Simulation summary

At the DFT-r2SCAN level, a Ga atom (bonded to 4 O; 3.96 Å from the defect) at an O vacancy holding one H (charge -1; as H on metal; the missing O was bonded to 4 In; nearest metals In at 1.8 Å, In at 2.1 Å, In at 2.5 Å, In at 2.5 Å and Ga at 3.4 Å) in amorphous In-Ga-Zn oxide (In:Ga:Zn = 4:1:1) (remark: such values missed their lab check; a learned potential made the glass; it may ionize in a larger cell; metals trap two of the electrons, and in HSE06 such forms are almost never as stable as charge +1) shows a nuclear quadrupole coupling constant C_Q of ⁷¹Ga of 8.0 MHz and an electric field gradient asymmetry parameter of 0.57.

At the DFT-PBEsol level, a single Cl adatom on monolayer 1T-PtSe2 (remark: not checked against measurements) shows an atomic adsorption energy with respect to the isolated atom (negative means binding) of -1.556 eV.

According to DFT-r2SCAN, a carbon vacancy close to the interface between a SiO2 overlayer and 4H-SiC(1-100) (0.2 Å into the 4H-SiC from interface 2, at a site bonded to 1 O + 3 Si) (remark: one site in one model; shallow levels aren't counted; the defect moves or rebonds away from this site; includes a wider rearrangement of the stack) has a most stable charge state from the VBM to the CBM of 4H-SiC of 0.00 e.

According to PBEsol on r²SCAN geometries, Be on B's site in HfB2 (P6/mmm) (rich limits set by the pure elements or spontaneous vacancies, ignoring other compounds) (remark: not checked against measurements; may not be converged with the cell's size) has a Be impurity formation energy in the Hf-rich limit, referenced to bulk Be of -0.78 eV and a Be impurity formation energy in the B-rich limit, referenced to bulk Be of 0.84 eV.

According to DFT-r2SCAN, the metal atom (of those within 4 Å) whose 1s level changes most at an O vacancy (charge +2) in amorphous In-Ga-Zn oxide (In:Ga:Zn = 2:1:3) (remark: such values missed their lab check; a learned potential made the glass; some sites include a lasting rearrangement of the glass) has an arithmetic mean of the unsigned ⁶⁷Zn quadrupole couplings C_Q (eQV_zz/h) at 17 such zinc sites of 33.8 MHz, a ⁶⁷Zn NMR quadrupolar coupling magnitude abs(C_Q), lowest of 17 Zn sites of 15.9 MHz, a highest absolute value of C_Q(⁶⁷Zn) across 17 Zn-occupied sites of 58.3 MHz, a spread (1 s.d.) in the absolute value of the nuclear quadrupole coupling constant C_Q of ⁶⁷Zn among 17 sites where the atom is zinc of 13.9 MHz, a mean abs(C_Q) of ⁶⁷Zn over 5 sites coordinated by 3 O of 49.0 MHz and a mean abs(C_Q) of ⁶⁷Zn over 11 sites coordinated by 4 O of 28.6 MHz.

According to r²SCAN+rVV10, the etch step *TaOF + *F → TaOF2(g) (the Ta is an adatom, and takes F from the terrace) on Ta(110) with 7.3 F/nm² on the terrace (1.23 nm² cell) has a qTS(F) of the reacting atom (Bader) of -0.77 e.

According to DFT-PBEsol, the band of the N-C stretch of CH3 bonded to N (mixed with the C-C stretch of CH3 bonded to C; the 3rd highest in wavenumber of 3 such; 3 modes per cell) at the reacting site after the step Hf(NEtMe)4 → Hf(NEtMe)3* + NEtMe* on p(2×2) asymmetric-dimer phase of bare Ge(100) (1.3 nm² cell) (remark: another conformer than in r2SCAN+rVV10; the product may have lower forms) has a harmonic freq. (intensity-weighted avg.) of 991 cm⁻¹.

According to r²SCAN + T-matrix and Boltzmann transport, a Ti-for-Ga substitution in GaAs (gallium arsenide) (charge -1, 2 unpaired electrons, no free-carrier scattering, 1e20 defects/cm³) (remark: this method missed its lab check on dopants that give free carriers; the defect's scattering is probably a little low; leaves out scattering by the defect's spin or reorientation) has an average phonon-defect scattering rate at 0.5 THz of 0.045 ns⁻¹, an average phonon-defect scattering rate at 1 THz of 0.89 ns⁻¹, an average phonon-defect scattering rate at 1.5 THz of 8.0 ns⁻¹, an average phonon-defect scattering rate at 2 THz of 42 ns⁻¹, an average phonon-defect scattering rate at 3 THz of 25 ns⁻¹ and an average phonon-defect scattering rate at 4 THz of 3.1 ns⁻¹.

According to TASK, F on N's site with added H near the interface of Si3N4 on the polar faces of GaN (1.2 Å into the GaN from interface 1, the Ga face, (0001), of GaN against Si3N4) (remark: one site in one model; its depth differs with its charge; the same calculation in HSE06 missed its lab check) has an ε(+3/+1) − E_VBM, GaN of 1.66 eV.

According to rev-vdW-DF2, N2O* dissociation to NO* + N* on Cl/Mo(110) with 8.9 Cl atoms/nm² (1.12 nm² cell) (remark: this method missed its lab check on clean surfaces' barriers; the layer rearranges into a higher form than its reference, and a lower one may exist) has a reverse activation barrier from the separately adsorbed products of 2.01 eV and a transition-state energy referenced to the vapor-phase reactant of -0.60 eV.

According to ωB97X-D3(BJ), the reactant complex of the gas-phase protolysis TiF4 + CH3SH → Ti(CH3S)F3 + HF (singlet) has a d(H–F) for the bond formed by the reaction of 2.96 angstrom and a Mayer bond order for the hydrogen–fluorine bond established in the course of the reaction of 0.00.

At the optB88-vdW on rev-vdW-DF2 geometries level, an ordered monolayer of the sulfonic acid C6H6O3S (R-SO3H → RSO3* + ½ H2, R = phenyl) on pristine Rh(111) (4.6 molecules per nm², 2 per cell) (remark: not checked against measurements) shows an energy change per molecule on reaction of the gas with the uncoated surface (negative if energy is released) of -1.67 eV.

According to DFT-r2SCAN, an extra Mg atom in amorphous TaN (relaxed from the largest voids, mean over sites) (remark: this method missed its lab check; a learned potential made the glass; some hops end in hardly any well; single hops understate the barrier to diffusion) has a single-hop diffusion barrier, easiest hop of 1.81 eV.

At the DFT-HSE06 level, a Ga-for-Si substitution adjacent to a Zr-for-Si substitution in quartz (SiO2) (No. 154) (charge 0, spin 1/2, about C1 symmetry, nucleus: Si with 4 O at 1.60 to 1.62 Å, 3.46 Å from the atom with the most spin) (remark: HSE06, which gave the structure, may spread the hole too far; the isotropic part lacks core polarization) shows a ²⁹Si principal hyperfine coupling constant (smallest in magnitude) of 6.60 MHz, a middle principal silicon-29 HFC value by magnitude of 8.24 MHz and a ²⁹Si principal hyperfine coupling constant of largest magnitude of 8.75 MHz.

At the RPBE//r²SCAN+rVV10 level, the reaction Hf(Me2amd)2* + F* + H(Me2amd)(g) → Hf(Me2amd)3* + HF(g) (Me2amd = N,N'-dimethylacetamidinate) at the added Hf atom (originally bonded to 6 F) on (100) HfF4 with one additional HfF4 unit (1.52 nm² cell) (remark: not checked against measurements; a state may be metastable) shows a ligand-uptake reaction energy of 1.13 eV.

At the ωB97X-D3(BJ) level, the reactant-side complex (gas-phase protolysis, TaCl2F3 + HCl → TaCl3F2 + HF) (singlet) shows a Ta–F separation for the bond that undergoes scission in the reaction of 1.88 angstrom, a Mayer bond order of the Ta–F bond broken in the reaction of 0.99, a H–Cl separation for the bond that undergoes scission in the reaction of 1.29 angstrom, a Mayer bond order of the H–Cl bond broken in the reaction of 0.94, a d(Ta–Cl) for the bond formed by the reaction of 2.81 angstrom and a Mayer bond order for the tantalum–chlorine bond established in the course of the reaction of 0.29.